| crystal | symmetry | functional | result | experiment |
|---|---|---|---|---|
| BaFeBP2O9 | P-1, no. 2 | r2SCAN+U shifted to the HSE06 gap | long-wavelength limit of the optical refractive index n_∞ 1.73; high-frequency dielectric constant 2.98; index of refraction at 589 nm 1.76; Δn(λ → ∞) 0.094; Δn at 589 nm 0.118; Abbe's number 33 | - |
| Ca2PbSe3 | Immm, no. 71 | r2SCAN+rVV10 shifted to the HSE06 gap | long-wavelength limit of the optical refractive index n_∞ 2.73; high-frequency dielectric constant 7.43; index of refraction at 589 nm 3.10; Δn(λ → ∞) 0.296; Δn at 589 nm 0.713; direct absorption edge (α = 1 μm⁻¹) 2.54 eV | - |
| C16H12BrNO5S | P-1, no. 2 | r2SCAN+rVV10 shifted to the HSE06 gap | long-wavelength limit of the optical refractive index n_∞ 1.80; high-frequency dielectric constant 3.22; index of refraction at 589 nm 1.85; Δn(λ → ∞) 0.224; Δn at 589 nm 0.255; Abbe's number 18 | - |
| TlCaFe2Br8 | P1 | r2SCAN+U+rVV10 shifted to the HSE06 gap | long-wavelength limit of the optical refractive index n_∞ 1.93; high-frequency dielectric constant 3.74; index of refraction at 589 nm 2.05; Δn(λ → ∞) 0.040; Δn at 589 nm 0.081; direct absorption edge (α = 1 μm⁻¹) 2.40 eV | - |
| PbCe2Br8 | C2/m, no. 12 | r2SCAN+rVV10 shifted to the HSE06 gap | long-wavelength limit of the optical refractive index n_∞ 1.92; high-frequency dielectric constant 3.68; index of refraction at 589 nm 1.95; Δn(λ → ∞) 0.111; Δn at 589 nm 0.122; Abbe's number 36 | - |
| Na5Bi(P2O7)2 | P-1, no. 2 | r2SCAN shifted to the HSE06 gap+SOC | long-wavelength limit of the optical refractive index n_∞ 1.66; high-frequency dielectric constant 2.75; index of refraction at 589 nm 1.68; Δn(λ → ∞) 0.029; Δn at 589 nm 0.033; Abbe's number 42 | - |
| ScIn(AsO4)2 | I-4m2, no. 119 | r2SCAN shifted to the HSE06 gap | long-wavelength limit of the optical refractive index n_∞ 1.88; high-frequency dielectric constant 3.53; index of refraction at 589 nm 1.91; Δn(λ → ∞) 0.115; Δn at 589 nm 0.120; Abbe's number 44 | - |
| CeHg3Se2F6 | C2/m, no. 12 | r2SCAN+rVV10 shifted to the HSE06 gap | long-wavelength limit of the optical refractive index n_∞ 2.23; high-frequency dielectric constant 4.96; index of refraction at 589 nm 2.35; Δn(λ → ∞) 0.261; Δn at 589 nm 0.310; direct absorption edge (α = 1 μm⁻¹) 2.78 eV | - |
| Rb2SrPbF6 | Fm-3m, no. 225 | r2SCAN shifted to the HSE06 gap+SOC | long-wavelength limit of the optical refractive index n_∞ 1.52; high-frequency dielectric constant 2.31; index of refraction at 589 nm 1.54; Abbe's number 41; direct absorption edge (α = 1 μm⁻¹) 5.56 eV; calculated offset of the absorption onset above the band gap 0.01 eV | - |
| C9H6S2 | P-1, no. 2 | r2SCAN+rVV10 shifted to the HSE06 gap | long-wavelength limit of the optical refractive index n_∞ 2.14; high-frequency dielectric constant 4.56; index of refraction at 589 nm 2.41; Δn(λ → ∞) 0.960; Δn at 589 nm 1.409; direct absorption edge (α = 1 μm⁻¹) 2.49 eV | - |
| Cs(BF4)2 | C2/m, no. 12 | r2SCAN shifted to the HSE06 gap | long-wavelength limit of the optical refractive index n_∞ 1.50; high-frequency dielectric constant 2.25; index of refraction at 589 nm 1.63; Δn(λ → ∞) 0.440; Δn at 589 nm 0.740; direct absorption edge (α = 1 μm⁻¹) 2.74 eV | - |
| In2SeS2 | P-3m1, no. 164 | r2SCAN+rVV10 shifted to the HSE06 gap | long-wavelength limit of the optical refractive index n_∞ 2.86; high-frequency dielectric constant 8.15; index of refraction at 589 nm 3.00; Δn(λ → ∞) 0.088; Δn at 589 nm 0.171; direct absorption edge (α = 1 μm⁻¹) 1.49 eV | - |
| Ba3(BO3)2 | C2/m, no. 12 | r2SCAN shifted to the HSE06 gap | long-wavelength limit of the optical refractive index n_∞ 1.76; high-frequency dielectric constant 3.09; index of refraction at 589 nm 1.78; Δn(λ → ∞) 0.062; Δn at 589 nm 0.066; Abbe's number 52 | Ba3(BO3)2 (phase not stated): refractive index 1.768 (at 589 nm, greatest principal value) |
| Eu2Mn(BO3)2 | C2/m, no. 12 | r2SCAN+U shifted to the HSE06 gap | long-wavelength limit of the optical refractive index n_∞ 1.94; high-frequency dielectric constant 3.78; index of refraction at 589 nm 2.06; Δn(λ → ∞) 0.102; Δn at 589 nm 0.135; direct absorption edge (α = 1 μm⁻¹) 2.42 eV | - |
| Rb3SrNi2F9 | P-3m1, no. 164 | r2SCAN+U shifted to the HSE06 gap | long-wavelength limit of the optical refractive index n_∞ 1.50; high-frequency dielectric constant 2.25; index of refraction at 589 nm 1.51; Δn(λ → ∞) 0.003; Δn at 589 nm 0.003; Abbe's number 83 | - |
| TbY3V4O16 | C222, no. 21 | r2SCAN shifted to the HSE06 gap | long-wavelength limit of the optical refractive index n_∞ 2.03; high-frequency dielectric constant 4.10; index of refraction at 589 nm 2.08; Δn(λ → ∞) 0.168; Δn at 589 nm 0.182; Abbe's number 28 | - |
| Li6NBr3 | P21/c, no. 14 | r2SCAN shifted to the HSE06 gap | long-wavelength limit of the optical refractive index n_∞ 1.84; high-frequency dielectric constant 3.38; index of refraction at 589 nm 1.90; Δn(λ → ∞) 0.013; Δn at 589 nm 0.016; Abbe's number 20 | - |
| Ge2ON2 | Cc, no. 9 | r2SCAN shifted to the HSE06 gap | long-wavelength limit of the optical refractive index n_∞ 1.96; high-frequency dielectric constant 3.83; index of refraction at 589 nm 2.00; Δn(λ → ∞) 0.082; Δn at 589 nm 0.087; Abbe's number 36 | Ge2ON2 (phase not stated): refractive index 1.8 (film, GeO2 layer nitrided by long ammonia anneal) |
| AcAgCr2O8 | P-3m1, no. 164 | r2SCAN shifted to the HSE06 gap | long-wavelength limit of the optical refractive index n_∞ 2.13; high-frequency dielectric constant 4.52; index of refraction at 589 nm 2.26; Δn(λ → ∞) 0.065; Δn at 589 nm 0.094; Abbe's number 9.0 | - |
| Ag2MoI4O14 | C2/c, no. 15 | r2SCAN shifted to the HSE06 gap | long-wavelength limit of the optical refractive index n_∞ 2.16; high-frequency dielectric constant 4.68; index of refraction at 589 nm 2.25; Δn(λ → ∞) 0.096; Δn at 589 nm 0.109; Abbe's number 17 | - |
| Ba2CrCl6 | P21/c, no. 14 | r2SCAN+U+rVV10 shifted to the HSE06 gap | long-wavelength limit of the optical refractive index n_∞ 1.74; high-frequency dielectric constant 3.03; index of refraction at 589 nm 1.76; Δn(λ → ∞) 0.029; Δn at 589 nm 0.030; Abbe's number 46 | - |
| Cs2TlInF6 | Fm-3m, no. 225 | r2SCAN shifted to the HSE06 gap | long-wavelength limit of the optical refractive index n_∞ 1.61; high-frequency dielectric constant 2.59; index of refraction at 589 nm 1.63; Abbe's number 40; direct absorption edge (α = 1 μm⁻¹) 5.84 eV; calculated offset of the absorption onset above the band gap 0.51 eV | - |
| NH4InCl4 | I41/a, no. 88 | r2SCAN+rVV10 shifted to the HSE06 gap | long-wavelength limit of the optical refractive index n_∞ 1.68; high-frequency dielectric constant 2.82; index of refraction at 589 nm 1.71; Δn(λ → ∞) 0.001; Δn at 589 nm 0.000; Abbe's number 38 | - |
| C5H8O4 | C2/c | r2SCAN+rVV10 shifted to the HSE06 gap | long-wavelength limit of the optical refractive index n_∞ 1.59; high-frequency dielectric constant 2.53; index of refraction at 589 nm 1.60; Δn(λ → ∞) 0.092; Δn at 589 nm 0.096; Abbe's number 67 | - |